First-principles data

Task: estimate the DFT-r2SCAN result for the aluminum indium gallium oxide AlIn2GaO6 (space group R3) (remark: doubtful: it includes the strain energy of another functional's geometry).
Answer: energy of mixing from In3GaO6 and Al3GaO6 in the R3 structure 52.87 meV/atom